First-principles data

CsAlC2O6 (space group R-3) / DFT (PBEsol) / elastic stiffness c44: 16.67 GPa / Poisson's ratio from the Hill-averaged bulk and shear moduli: 0.281 / speed of sound (longitudinal, polycrystalline): 5.447 km/s / transverse elastic wave velocity in the polycrystal: 3.008 km/s / elastic Debye temperature θ_D: 424.3 K